Computed values

We ran r2SCAN shifted to the HSE06 gap with spin–orbit coupling on HgNa2I4 (Fd-3m) and found that its direct absorption at 589 nm is 1.9 per μm and its efficiency of an ideal solar cell 0.5 μm thick by direct absorption is 21.5 %. We ran r2SCAN on YNi3Zn9 (C2/m) and found that its electrons per atom (filled shells, Y 4d) is 2.8, its band centre from the Fermi level (filled shells, Y 4d) is -2.46 eV, its electrons per atom (filled shells, Ni 3d) is 9.0, its band centre from the Fermi level (filled shells, Ni 3d) is -1.83 eV, its electrons per atom (filled shells, Zn 3d) is 10 and its band centre from the Fermi level (filled shells, Zn 3d) is -7.53 eV. We ran r2SCAN with spin–orbit coupling on Hg2MgPbF8 (P2/m) and found that its valence spin splitting is 0.00 meV, its valence spin splitting coefficient α is 0.00 eV Å, its conduction spin splitting is 0.00 meV and its conduction spin splitting coefficient α is 0.00 eV Å. We ran r2SCAN on Be5Te3Se2 (I-4m2) and found that its bulk over shear modulus is 1.41, its longitudinal sound speed is 5.20 km/s, its transverse sound speed is 3.14 km/s, its mean sound speed is 3.47 km/s, its Debye temperature is 378 K and its minimum lattice thermal conductivity is 0.86 W/(m K). We ran r2SCAN on Ga6CuPd5 (Cmmm) and found that its interband ε2 (0.5 eV) is 77, its interband ε2 (0.75 eV) is 44, its interband ε2 (1 eV) is 29, its interband ε2 (1.25 eV) is 23, its interband ε2 (1.5 eV) is 14 and its interband ε2 (2 eV) is 13. We ran r2SCAN+rVV10 on NaZn2(SO3)2(OH)·H2O (P-1) and found that its elastic constant (C24) is -10.7 GPa, its elastic constant (C25) is -0.7 GPa, its elastic constant (C26) is 1.5 GPa, its elastic constant (C34) is -12.7 GPa, its elastic constant (C35) is -0.4 GPa and its elastic constant (C36) is 4.8 GPa. We ran r2SCAN+rVV10 on ZnYTe2 (Amm2) and found that its plasma frequency is 4.15 eV, its rms Fermi velocity is 9.48 ×10⁵ m/s, its resistivity times mean free path is 27.2 ×10⁻¹⁶ Ω m², its lowest plasma frequency is 1.06 eV, its highest plasma frequency is 5.24 eV and its resistivity times mean free path along best axis is 17.2 ×10⁻¹⁶ Ω m². When Ru2VY (P4/mmm) is calculated with r2SCAN, the mean interband ε2 from 800 to 2500 nm is 38. We ran r2SCAN on Ga2Pt2MgCa (P-3m1) and found that its permittivity at 633 nm (ε1) is -6.3 and its permittivity at 633 nm (ε2) is 13. We ran r2SCAN on MgLa3N3 (P4/mmm) and found that its net magnetic moment is 0.04 μB per atom. We ran r2SCAN on Sc2Mg8Ag (P4/mmm) and found that its colour CIELAB (L*) is 81, its colour CIELAB (a*) is 0.00, its colour CIELAB (b*) is -2 and its colour CIELAB (C*) is 2. We ran r2SCAN on SrCaSn2 (Pmc21) and found that its shear modulus is 24.2 GPa, its Young's modulus is 59.8 GPa, its Poisson ratio is 0.24, its density is 4.63 g/cm³, its hydrostatic bulk modulus is 37.5 GPa and its universal anisotropy index is 0.22. We ran HSE06 on SrTiF5 (P21/c) and found that its theoretical band gap is 3.31 eV. When C16H22La2O14P4 (P-1) is calculated with r2SCAN+rVV10 shifted to the HSE06 gap, the refractive index at 589 nm (at 63° from c) is 1.62, the refractive index at 589 nm (at 27° from a) is 1.79 and the refractive index at 589 nm (at 29° from c) is 1.85. When Sn4As2P (I-42m) is calculated with r2SCAN+rVV10, the nearest neighbours (Sn–P) is 2.62 Å and the nearest neighbours (Sn–As) is 2.71 Å. When Sn3IrCo2Sc3 (P-62m) is calculated with r2SCAN, the largest spin moment within a sphere is 1.40 μB. We ran r2SCAN+U+rVV10 on RhCoCsCl6 (C2) and found that its electron mass (at 2° from a) is 8.2 m_e, its electron mass (along b) is 11 m_e and its electron mass (at 2° from the normal to the ab plane) is 14 m_e. We ran r2SCAN on SnCrRu2 (Fm-3m) and found that its plasma frequency is 0.31 eV and its rms Fermi velocity is 1.58 ×10⁵ m/s. We ran r2SCAN on Zn2Pd2La3Ge4 (Immm) and found that its states at the Fermi level per eV per atom of its element (La 5d) is 0.71, its states at the Fermi level per eV per atom of its element (La 4f) is 0.074, its states at the Fermi level per eV per atom of its element (Pd 4d) is 0.19, its states at the Fermi level per eV per atom of its element (Zn 3d) is 0.007, its states at the Fermi level per eV per atom of its element (Ge 4s) is 0.010 and its states at the Fermi level per eV per atom of its element (Ge 4p) is 0.36. We ran r2SCAN on Sn4In7Sr (P-1) and found that its plasma frequency is 4.17 eV, its rms Fermi velocity is 7.25 ×10⁵ m/s, its resistivity times mean free path is 22.4 ×10⁻¹⁶ Ω m², its lowest plasma frequency is 3.50 eV, its highest plasma frequency is 5.00 eV and its resistivity times mean free path along best axis is 16.8 ×10⁻¹⁶ Ω m². When VPtSe5 (Cmcm) is calculated with r2SCAN+rVV10, the wavelength (dip in reflectance) is 600 nm and the reflectance (dip in reflectance) is 44 %. When Cs2PdI6 (I4/mmm) is calculated with r2SCAN+rVV10, the energy above hull is 16 meV/atom, the cohesive energy is 2.56 eV/atom, the density is 5.20 g/cm³ and the formation energy with spin-orbit coupling is -0.921 eV/atom. We ran r2SCAN+rVV10 on SnAg2TeS2 (Cmc2_1) and found that its gap slope with pressure is 28.9 meV/GPa, its theoretical gap slope with log volume is -1.47 eV, its theoretical least direct gap slope with log volume is -1.47 eV and its hydrostatic bulk modulus is 50.8 GPa. We ran r2SCAN+rVV10 on RbLiAc2S4 (Cmcm) and found that its electron mass (along a) is 0.38 m_e, its electron mass (along b) is 0.76 m_e and its electron mass (along c) is 2.0 m_e. When CrCuSrS3 (Cmcm) is calculated with r2SCAN, the hole mass (along a) is 0.41 m_e, the hole mass (along c) is 1.9 m_e and the hole mass (along b) is 4.3 m_e. We ran r2SCAN+rVV10 shifted to the HSE06 gap on CuAl5Te8 (F-43m) and found that its direct absorption at 589 nm is 6.3 per μm and its efficiency of an ideal solar cell 0.5 μm thick by direct absorption is 22.4 %. When LaTiAs2 (R-3m) is calculated with r2SCAN, the interband ε2 (3 eV) is 12 and the interband ε2 (5 eV) is 9.9. When KIn(BF4)2 (P-3) is calculated with r2SCAN, the nearest neighbours (B–F) is 1.40 Å, the nearest neighbours (K–F) is 2.63 Å and the nearest neighbours (In–F) is 3.01 Å. We ran r2SCAN on Ir2Mg2Si (Immm) and found that its mean Bader basin volume (Mg) is 5.9 Å³, its mean Bader basin volume (Ir) is 29.8 Å³ and its mean Bader basin volume (Si) is 11.4 Å³. When In2AuPdLa (P4/nmm) is calculated with r2SCAN, the states at Fermi level with spin-orbit coupling is 0.59 per eV per atom. When TiP4O12 (C2/c) is calculated with r2SCAN, the electron density of states mass is 15 m_e, the effective density of conduction states at 300 K is 1.4e+21 per cm³, the distance to the next conduction band is 0.00 eV, the hole mass is 41 m_e, the hole density of states mass is 19 m_e and the effective density of valence states at 300 K is 2.1e+21 per cm³. When V2FePt (P4/mmm) is calculated with r2SCAN, the mean Bader basin volume (V) is 10.0 Å³, the mean Bader basin volume (Fe) is 13.5 Å³ and the mean Bader basin volume (Pt) is 18.6 Å³.